First-principles data

Al2PAs (Pmn21) | PBEsol | lowest zone-centre optic mode frequency (negative when imaginary) 71.62 cm-1 | ⟨ε$_{∞}$⟩ 8.989 | polarization-averaged long-wavelength refractive index 2.998
niccolite (NiAs), -0.8% (0001) biaxial strain | SevenNet-0 (machine-learned potential) | lowest zone-centre optic mode frequency (negative when imaginary) 92.13 cm-1
CaF2-type NiSi$_{2}$, +1.5% (001) biaxial strain | GFN1-xTB (tight binding) | lowest zone-centre optic mode frequency (negative when imaginary) 162.0 cm-1
NbMnLiO$_{4}$ (Imma) | MACE-MPA-0 (machine-learned potential) (remark: not the ground state) | lowest zone-centre optic mode frequency (negative when imaginary) -116.2 cm-1
ZrSiS (P4/nmm), -1.2% biaxial strain in the (001) plane | MACE-MPA-0+D3(BJ) (machine-learned potential) | lowest zone-centre optic mode frequency (negative when imaginary) 146.9 cm-1
AsSbSeTe$_{2}$, nanosheet, in-plane ε$_{xx}$ = ε$_{yy}$ = +3% | PBE | lowest zone-centre optic mode frequency (negative when imaginary) 38.69 cm-1
Zn$_{4}$SeTe$_{3}$ (P4mm) | LDA | lowest zone-centre optic mode frequency (negative when imaginary) 26.95 cm-1
Be$_{2}$NaBO$_{3}$F$_{2}$ (R32) | PBE | lowest zone-centre optic mode frequency (negative when imaginary) -61.40 cm-1 | ⟨ε$_{∞}$⟩ 2.172 | polarization-averaged long-wavelength refractive index 1.474 | refractive index difference n$_{e}$ − n$_{o}$ -0.099
SiGe (R$\bar{3}$m) | LDA | lowest zone-centre optic mode frequency (negative when imaginary) 79.05 cm-1
LaSi$_{2}$TaO$_{8}$ (I$\bar{4}$m2), at 2.5 GPa | r2SCAN | lowest zone-centre optic mode frequency (negative when imaginary) 80.45 cm-1
Zn$_{3}$HgMgS$_{5}$ (R3m) | PET-MAD-S 1.6 (machine-learned potential) | lowest zone-centre optic mode frequency (negative when imaginary) 25.21 cm-1
FeMnB (Ima2) | PET-OMat-S (machine-learned potential) | lowest zone-centre optic mode frequency (negative when imaginary) 189.4 cm-1
Ga$_{2}$Sr (P6/mmm), ε = +1.6% along [1$\bar{1}$00], all other strain components zero | r2SCAN | lowest zone-centre optic mode frequency (negative when imaginary) 81.54 cm-1
w-BN (P63mc), -0.8% uniaxial strain along [11-20] | PBE | lowest zone-centre optic mode frequency (negative when imaginary) 472.1 cm-1 | ⟨ε$_{∞}$⟩ 4.611; vs experiment: unstrained BN (cubic, F-43m): electronic permittivity = 4.5 (300 K)
B1 PbTe, under uniaxial strain of +0.5% in the [001] direction | PBE | lowest zone-centre optic mode frequency (negative when imaginary) 15.41 cm-1
Cd2SSe (P3m1), at 0.5 GPa | SevenNet-l3i5 (machine-learned potential) | lowest zone-centre optic mode frequency (negative when imaginary) 37.73 cm-1
Ba3Al2SnO8 (Cm) | SevenNet-0 (machine-learned potential) | lowest zone-centre optic mode frequency (negative when imaginary) 63.41 cm-1
TiSiS$_{4}$ (P$\bar{4}$m2) | LDA | lowest zone-centre optic mode frequency (negative when imaginary) 43.04 cm-1
Pd2Si (Pnma) | PBEsol | lowest zone-centre optic mode frequency (negative when imaginary) 58.51 cm-1
AlB2-type YB2 (P6/mmm), -0.75% uniaxial strain along [1-100] | PBEsol | lowest zone-centre optic mode frequency (negative when imaginary) 357.1 cm-1
NiSi (Pmmn), +1.5% biaxial strain in the (001) plane | PET-OMat-S (machine-learned potential) | lowest zone-centre optic mode frequency (negative when imaginary) 175.8 cm-1
ScInGa2O6 (R3), +2.4% biaxial strain in the (0001) plane, other dimensions held | PBE | lowest zone-centre optic mode frequency (negative when imaginary) 121.1 cm-1 | ⟨ε$_{∞}$⟩ 4.928 | polarization-averaged long-wavelength refractive index 2.220 | refractive index difference n$_{e}$ − n$_{o}$ -0.086
CuAg$_{2}$Br$_{3}$ (P$\bar{3}$m1) | PBEsol | lowest zone-centre optic mode frequency (negative when imaginary) 19.55 cm-1
SnSi7C8 (P3m1), -3% uniaxial strain along [0001] | r2SCAN+D3(BJ) | lowest zone-centre optic mode frequency (negative when imaginary) 80.68 cm-1 | ⟨ε$_{∞}$⟩ 6.837 | polarization-averaged long-wavelength refractive index 2.615 | refractive index difference n$_{e}$ − n$_{o}$ 0.036